clean m-ZrO2(-111), Cl atom (bonded to Si, and to Zr of the surface) of intact adsorbed SiH2Cl2, coverage 0.75 per nm² by PBEsol ΔSCF on r2SCAN+rVV10 geometries (remark: its lab check passed, but had no case like this; at best metastable, as a reacted form is lower) -> BE(Cl 2p3/2) relative to E_vac of the surface prior to adsorption (single-line experimental calibration) 204.42 eV
(101) surface of α-cristobalite SiO2 with NH2 at a coverage of 4.9 nm⁻², Cl atom (in AlCl2; bonded to Al; one of 2 alike) of the adsorbed product of the step N-H* + AlCl3 → N-AlCl2* + HCl, coverage 0.61 per nm² by HSE06 ΔSCF on r2SCAN+rVV10 geometries (remark: its lab check passed, but had no case like this; one of several forms of this termination; the surface is metastable, as it has a lower form; the product may have lower forms) -> BE(Cl 2p3/2) relative to E_vac of the surface prior to adsorption (single-line experimental calibration) 203.35 eV
Ru(0001) slab with an ordered (2×2) overlayer of O adatoms in threefold hcp positions (¼ monolayer), Cl atom (bonded to Ga; one of 2 alike) of intact adsorbed GaCl3, coverage 0.99 per nm² by r2SCAN ΔSCF on r2SCAN+rVV10 geometries (remark: its lab check passed, but had no case like this; at best metastable, as a reacted form is lower) -> Cl 2p3/2 core-level binding energy (CLBE, Fermi-level reference, aligned to one measured peak) 198.73 eV
clean silicon (111) surface with its 2×2 adatom–rest-atom reconstruction, Cl atom (bonded to Si of the surface) of reacted SiMe3Cl (split into C3H9Si (on Si) and Cl (on Si)), coverage 0.65 per nm² by r2SCAN ΔSCF on r2SCAN+rVV10 geometries (remark: its lab check passed, but had no case like this; the real surface's full reconstruction is left out; other products may be lower) -> BE(Cl 2p3/2) relative to E_vac of the surface prior to adsorption (single-line experimental calibration) 203.80 eV
surface-fluorinated monoclinic HfO2(001) bearing 7.6 bridging fluorine atoms per square nanometer, Cl atom (bonded to Cl, and to Hf of the surface) of intact adsorbed Cl2, coverage 0.95 per nm² by PBEsol ΔSCF on r2SCAN+rVV10 geometries (remark: its lab check passed, but had no case like this; one of several forms of this termination; the surface is metastable, as it has a lower form; less sure, as electrons probably drifted into a level that the hole pulls down) -> BE(Cl 2p3/2) relative to E_vac of the surface prior to adsorption (single-line experimental calibration) 206.77 eV
clean Cu(111) surface, Cl atom (in ClO2W; bonded to W) of reacted WO2Cl2 (split into ClO2W (on Cu) and Cl (on Cu)), coverage 1.14 per nm² by PBEsol ΔSCF on r2SCAN+rVV10 geometries (remark: its lab check passed, but had no case like this; other products may be lower) -> Cl 2p3/2 core-level binding energy (CLBE, Fermi-level reference, aligned to one measured peak) 199.00 eV
hexagonal La2O3(0001) hydroxylated to 10.0 OH groups/nm², Cl atom (bonded to 3 La of the surface) of reacted Cl2 (split into 2 × Cl (on La)), coverage 0.83 per nm² by r2SCAN ΔSCF on r2SCAN+rVV10 geometries (remark: its lab check passed, but had no case like this; one of several forms of this termination; the surface is metastable, as it has a lower form; other products may be lower; a little less sure, as it converged slowly) -> BE(Cl 2p3/2) relative to E_vac of the surface prior to adsorption (single-line experimental calibration) 202.07 eV
bare Co(0001), Cl atom (in ClHSi; bonded to Si) of reacted SiH3Cl (split into ClH2Si (on Co) and H (on Co)), coverage 1.19 per nm² by r2SCAN ΔSCF on r2SCAN+rVV10 geometries (remark: its lab check passed, but had no case like this; other products may be lower) -> Cl 2p3/2 core-level binding energy (CLBE, Fermi-level reference, aligned to one measured peak) 199.43 eV
Si0.5Ge0.5(100)-(2×1) with the dangling bond of every dimer atom saturated by one Cl, surface Cl atom (bonded to Mo of the adsorbate; 0.8 Å below the adsorbate-free surface's top heavy atom) beside reacted MoO2Cl2 (turned into Cl3MoO2 (with Cl from the slab, on Si)), coverage 0.82 per nm² by HSE06 ΔSCF on r2SCAN+rVV10 geometries (remark: its lab check passed, but had no case like this; one random arrangement of the alloy; other products may be lower; less sure, as electrons probably drifted into a level that the hole pulls down) -> BE(Cl 2p3/2) relative to E_vac of the surface prior to adsorption (single-line experimental calibration) 204.18 eV